## RbKS (F-43m)
DFT-PBEsol results
static permittivity: 6.3

## LaSeCl (Pnma)
DFT-PBEsol results
calculated smallest direct gap: 1.141 eV